crystal; case; theory; remark; EB(Mo 3d5/2) (EF = 0, calibrated to one experimental line) [eV]; Mo 3d5/2 binding energy shift relative to the substrate peak [eV]
bare Mo(110); "surface Mo atom (bonded to 10 Mo, and to N of the adsorbate; 0.2 Å above the adsorbate-free surface's top heavy atom; one of 3 alike) beside intact adsorbed Hf(NEtMe)4, coverage 0.65 per nm²"; RPBE ΔSCF on r²SCAN+rVV10 geometries; its lab check passed, but had no case like this; 227.76; -0.14